Computed values

ordered Sn0.75Ge0.25Se2 in P2/m, +1% strain applied along the [100] axis; PBE+D3(BJ); a 6.622 angstrom; unit-cell edge length b 3.783 angstrom; c-axis lattice parameter 11.89 angstrom; theoretical density 5.914 g cm⁻³; mean nearest-neighbor separation 2.678 angstrom; shortest Ge–X distance (X in the first shell) 2.614 angstrom
LaLuAl2O6 in I-42m, -1% uniaxial strain along [110]; PBE; a 5.285 angstrom; c-axis lattice parameter 7.601 angstrom; theoretical density 7.255 g cm⁻³; mean nearest-neighbor separation 2.005 angstrom; shortest La–X distance (X in the first shell) 2.492 angstrom; largest La–ligand distance in the first coordination shell 2.907 angstrom
Ti2ZrN3 in Immm, (001)-plane biaxial strain: -1%; r²SCAN; a 3.057 angstrom; unit-cell edge length b 4.339 angstrom; c-axis lattice parameter 9.336 angstrom; theoretical density 6.142 g cm⁻³; mean nearest-neighbor separation 2.123 angstrom; shortest N–X distance (X in the first shell) 2.100 angstrom
Ti2ZrHfSi4 in Pm; PBEsol; a 5.122 angstrom; unit-cell edge length b 3.694 angstrom; c-axis lattice parameter 6.711 angstrom; theoretical density 6.251 g cm⁻³; mean nearest-neighbor separation 2.525 angstrom; lattice parameter β (conventional cell) 91.11 degrees
Zn2FeRu in P4/mmm, external pressure of 6 GPa; PBE; a 3.082 angstrom; c-axis lattice parameter 5.448 angstrom; theoretical density 9.233 g cm⁻³; mean nearest-neighbor separation 2.564 angstrom; average distance from the Zn site to its 14 nearest neighbors 2.738 angstrom
SnPt3Se8 in C2/m; PBE+D3(BJ); a 21.25 angstrom; unit-cell edge length b 3.800 angstrom; c-axis lattice parameter 6.575 angstrom; theoretical density 8.773 g cm⁻³; mean nearest-neighbor separation 2.547 angstrom; lattice parameter β (conventional cell) 107.7 degrees
alpha-niobium subcarbide in Pnma, (001)-plane biaxial strain: +2.25%; PBEsol; a 11.10 angstrom; unit-cell edge length b 3.137 angstrom; c-axis lattice parameter 4.866 angstrom; theoretical density 7.756 g cm⁻³; mean nearest-neighbor separation 2.182 angstrom; shortest C–X distance (X in the first shell) 2.182 angstrom [experimental value: unstrained Nb2C (Fe2N type, P63/mmc): density 7800 kg/m³]
ordered Sc0.5Ga0.5N in R-3m, (0001)-plane biaxial strain: +1%; PBEsol; a 3.136 angstrom; c-axis lattice parameter 14.68 angstrom; theoretical density 5.684 g cm⁻³; mean nearest-neighbor separation 2.174 angstrom; shortest Sc–X distance (X in the first shell) 2.209 angstrom; largest Sc–ligand distance in the first coordination shell 2.209 angstrom
Te2Ta2O9 in Fdd2; PBEsol; a 7.030 angstrom; unit-cell edge length b 28.89 angstrom; c-axis lattice parameter 7.080 angstrom; theoretical density 7.030 g cm⁻³; mean nearest-neighbor separation 1.893 angstrom
TaScSr2O6 in C2/c; PBEsol; a 7.978 angstrom; unit-cell edge length b 8.095 angstrom; c-axis lattice parameter 8.003 angstrom; theoretical density 6.389 g cm⁻³; mean nearest-neighbor separation 2.114 angstrom; lattice parameter β (conventional cell) 90.02 degrees
tetragonal ZrOS in P4/nmm, +1.5% biaxial strain in the (001) plane; PBE; a 3.666 angstrom; c-axis lattice parameter 6.319 angstrom; theoretical density 5.447 g cm⁻³; mean nearest-neighbor separation 2.382 angstrom; shortest Zr–X distance (X in the first shell) 2.212 angstrom; largest Zr–ligand distance in the first coordination shell 2.212 angstrom [experimental value: unstrained ZrOS (cubic, P213): density 4.87 g/cm³]
Cd5HgZn2Se8 in P3m1, -2% uniaxial strain along [0001]; PBE; a 4.330 angstrom; c-axis lattice parameter 27.77 angstrom; theoretical density 5.619 g cm⁻³; mean nearest-neighbor separation 2.610 angstrom; shortest Cd–X distance (X in the first shell) 2.656 angstrom; largest Cd–ligand distance in the first coordination shell 2.671 angstrom